Computed values

* gaseous SeCl(NCO), name: chloro(isocyanato)selenium: binary-encounter-Bethe (BEB) theory on Hartree-Fock orbitals with an ωB97M-V threshold (remark: not checked against measurements) electron-impact total ionization cross section (TICS) at 10 eV 0.150 Å², electron-impact total ionization cross section (TICS) at 12 eV 0.519 Å², electron-impact total ionization cross section (TICS) at 15 eV 1.37 Å², electron-impact total ionization cross section (TICS) at 20 eV 3.49 Å², electron-impact total ionization cross section (TICS) at 30 eV 6.79 Å², electron-impact total ionization cross section (TICS) at 50 eV 9.69 Å²
* wurtzite-phase ZnO(0001) hydroxylated to a coverage of 5.6 bridge-bonded OH per nm², inhibitor layer of (dimethylamino)trimethylsilane (bound by SiMe3(NMe2) + H* → SiC3H9* + C2H7N), 1.44 nm² cell: r²SCAN+rVV10 (remark: this method missed its lab check on layers' densities and losses; this layer may not form) differential adsorption reaction energy per molecule, 0 → 0.7 molecules/nm² (negative = exothermic) -1.04 eV, differential adsorption reaction energy per molecule, 0.7 → 1.4 molecules/nm² (negative = exothermic) -1.09 eV, differential adsorption reaction energy per molecule, 1.4 → 2.1 molecules/nm² (negative = exothermic) -1.17 eV, differential adsorption reaction energy per molecule, 2.1 → 2.8 molecules/nm² (negative = exothermic) -1.23 eV, differential adsorption reaction energy per molecule, 2.8 → 3.5 molecules/nm² (negative = exothermic) 0.61 eV
* InGaZnO4 quenched into the amorphous state at 270 K ps⁻¹, O atom (bonded to 1 In and 2 Ga; 3.28 Å from the defect) at an O vacancy (charge 0; the missing O was bonded to 2 In and 1 Ga; nearest metals Ga at 1.7 Å, In at 2.0 Å, In at 2.5 Å, Zn at 2.9 Å and In at 3.0 Å): r²SCAN (remark: such values missed their lab check; a learned potential made the glass) ¹⁷O quadrupolar coupling constant C_Q 4.46 MHz, quadrupolar asymmetry 0.44
* zinc blende GaN with Ca on 33.3% of the cation sites and Ta on 16.7% of the cation sites, stress-free, one quasi-random Ga24Ca16Ta8N48 cell: r²SCAN (remark: not checked against measurements) relative energy with respect to the wurtzite phase 50.3 meV per formula unit
* gas-phase reaction W(NEtMe)6 → WH(NEtMe)5 + MeN=CHMe: PBE0-D3(BJ) (remark: not checked against measurements) ΔH(298 K) of reaction 120.8 kJ mol⁻¹, reaction entropy at a temperature of 298 K and a pressure of 1 bar 224 J/(mol K)
* HCl-modified H-Si(111) (originally one H on each top Si, 0.9 HCl/nm² added), recoil ejection of Cl from the surface, kick along the outward normal to the Cl atom, which has 1 Cl-Si bond to the surface and lies 0.15 Å below the highest atom, 1.15 nm² cell at 0 K: r²SCAN molecular dynamics (remark: this method missed its lab check on differences between elements' cohesive energies; from the kinematics of one elastic head-on hit from behind, so not a sputtering threshold) minimum incident He ion energy to reach the recoil threshold 13.1 eV, minimum incident Ne ion energy to reach the recoil threshold 5.16 eV, minimum incident Ar ion energy to reach the recoil threshold 4.79 eV, minimum incident Kr ion energy to reach the recoil threshold 5.71 eV, minimum incident Xe ion energy to reach the recoil threshold 7.13 eV, minimum incident electron energy to transfer the threshold recoil energy 72.1 keV
* gas-phase dissociative ionization e⁻ + ZnEtI → ZnI + C2H5⁺ + 2 e⁻: ωB97M-V//ωB97X-D3(BJ) (remark: not checked against measurements) thermodynamic threshold energy at 0 K 10.81 eV
* gas-phase dissociation BMeF → BMe + F: ωB97M-V//ωB97X-D3(BJ) (remark: not checked against measurements) energy required to break the bond at T = 0 K 5.88 eV
* the reaction CH2CH* + O* → CH2C* + OH* on Cu(111): r²SCAN+rVV10//rev-vdW-DF2 (remark: not checked against measurements) ΔE_rxn (species adsorbed separately) -0.22 eV
* sapphire (Al2O3), substitutional H on the O site, charge +1, no free-carrier scattering, 1e20 defects/cm³, averaged over directions: HSE06 (partly with r²SCAN force constants) + T-matrix and Boltzmann transport (remark: the same calculation in r2SCAN missed its lab check on dopants that give free carriers; the defect's scattering is probably a little low) lattice thermal conductivity (LTC) at T = 200 K 62.2 W/(m K), lattice thermal conductivity (LTC) at T = 400 K 24.1 W/(m K), lattice thermal conductivity (LTC) at T = 600 K 15.6 W/(m K)
* bare (110) face of RuAl, surface Al atom (bonded to 6 Ru and 3 Al, and to Co of the adsorbate; level with the adsorbate-free surface's top heavy atom; one of 2 alike) beside intact adsorbed CoCp2, coverage 1.00 per nm²: r²SCAN on r²SCAN+rVV10 geometries (remark: partly dissociated, with a bond stretched by over 18%; at best metastable, as a reacted form is lower) atoms-in-molecules (AIM) charge on Al in the ground state 1.84 e, Bader atomic charge q(Al) in the core-hole final state, hole charge counted 0.39 e
* monoclinic HfO2 [P21/c], C on O's site, in its lowest form at each charge: r²SCAN (remark: the supercell may bias an open shell's anisotropy; not checked against measurements) dE_f/dε_∥ ((001) biaxial strain, tension positive, charge state +3, EF = E_VBM) -51 meV/%, ∂E_form/∂ε for [100] uniaxial loading with free lateral relaxation, tensile strain positive, charge +3, Fermi energy at the VBM 59 meV/%
* gas-phase dissociation RhMeCl⁻ → RhCl⁻ + CH3: ωB97M-V//ωB97X-D3(BJ) (remark: not checked against measurements; spin-contaminated) energy of dissociation at 0 K 2.68 eV
* Cu_5 cluster on α-cristobalite SiO2(101) with 4.9 single silanols per nm², lowest form found, unreacted with the surface: rev-vdW-DF2 (remark: the same calculation in r2SCAN+rVV10 missed its lab check; may include a change of the surface itself; the flat form isn't level) per-atom dissociation energy of the supported cluster into isolated adatoms 1.45 eV, ΔE for detaching one adatom to infinite separation on the surface 1.68 eV, per-atom energy with the bulk metal as zero 1.68 eV, per-atom atomisation energy of the adsorbed cluster into gas-phase atoms, leaving the clean slab 1.92 eV, reaction energy for dissociation into adsorbed fragments of 3 and 2 atoms 1.41 eV
* Ta_5 cluster adsorbed on Al(111), lowest form found, unreacted with the surface: r²SCAN+rVV10 (remark: this method missed its lab check; a larger cell may hold a lower, longer shape; rests on an intact structure that is metastable against reacting with the surface) per-atom dissociation energy of the supported cluster into isolated adatoms 1.99 eV, ΔE for detaching one adatom to infinite separation on the surface 2.39 eV, per-atom energy with the bulk metal as zero 2.02 eV, per-atom atomisation energy of the adsorbed cluster into gas-phase atoms, leaving the clean slab 6.28 eV
* ruthenium (0001) surface with an ordered (2×2) oxygen adlayer in hcp hollows at 1/4 monolayer coverage, reaction H2 → H* + H* (with one H going to the surface's O), 1.01 nm² cell: RPBE//r²SCAN+rVV10 (remark: r2SCAN+rVV10 missed its lab check on barriers) energy barrier with respect to the adsorbed state 1.18 eV, apparent activation energy relative to the separated reactants 0.93 eV
* gas-phase dissociative electron attachment e⁻ + SnH2(NMe3) → SnH(NMe3) + H⁻: CCSD(T)//ωB97X-D3(BJ) (remark: not checked against measurements) thermodynamic threshold energy at 0 K 2.06 eV
* Ti5Si3 [P63/mcm], interstitial Ru: PBEsol on r²SCAN geometries (remark: not checked against measurements) Ru defect formation energy (reference: elemental bulk Ru) 1.11 eV
* reaction Ni(CH2CHCH2)(Cp)* → Ni(cyclo[CCHCHCHCH])(CH2CHCH2)* + H* on Al/Ni-terminated NiAl(110) precovered with 12.8 Al per nm², 0.94 nm² cell: RPBE//rev-vdW-DF2 ETS − EIS, with the adsorbed reactant as initial state 1.08 eV, TS energy vs. gas-phase reactant 1.11 eV
* θ-TaN(0001), with a full layer of NH in the places of the next N, surface N atom (bonded to 6 Ta; 2.7 Å below the surface's top heavy atom; one of 12 alike): r²SCAN on r²SCAN+rVV10 geometries (remark: an idealized termination) atoms-in-molecules (AIM) charge on N in the ground state -1.63 e, Bader atomic charge q(N) in the core-hole final state, hole charge counted -1.36 e
* InP [F-43m], antiphase boundary on (110), after sliding sideways from the ideal structure, under 3% compressive strain along the plane's normal, counting the work against that constant stress, repeated every 28 Å: HSE06 on r²SCAN geometries (remark: not checked against measurements; a shift away from the gap comes only from the repetition) calculated BGN 0.324 eV, valence band edge shift with respect to the perfect crystal 0.348 eV, CBM shift relative to the perfect crystal 0.024 eV
* TiN(001)/monoclinic HfO2(010)/TiN(001) capacitor with excess oxygen (3.7 atoms/nm²), added Nb atom (bonded to 6 O at 1.80 to 2.21 Å; 2.9 Å into the monoclinic HfO2(010) from the electrode's outer plane) at Nb on Hf's site (2.9 Å into the monoclinic HfO2(010) from the electrode's outer plane) in a stack: PBEsol ΔSCF on r²SCAN geometries (remark: atoms' shifts narrowly missed their lab check; one small model of the interface; a final state screened by an electron from the metal, up to 1 eV under the poorly screened one; the oxide's binding energies are probably too high) Nb 3d XPS binding energy difference (solid vs. Fermi level minus gas-phase NbF5 vs. vacuum level) -10.95 eV
* undercoordinated C site (three Si neighbors, one dangling bond) to which H has been added near the boundary between SiO2 and the polar planes of 4H-SiC (model 3), 0.9 Å into the 4H-SiC from interface 2, the C face, (000-1), of 4H-SiC against SiO2: r²SCAN (remark: one site in one model; shallow levels aren't counted; a lower structure may be missing) stable charge state across the 4H-SiC band gap 0.00 e
* oxygen interstitial defect in amorphous In-Ga-Zn oxide of metal composition In:Ga:Zn = 5:1:3, mean over sites, Fermi level at the conduction band minimum, against ½O2: r²SCAN (remark: a learned potential made the glass; not checked against measurements, and a related check on crystals missed) formation energy in charge state 0 0.71 eV, formation energy in charge state -2 -0.46 eV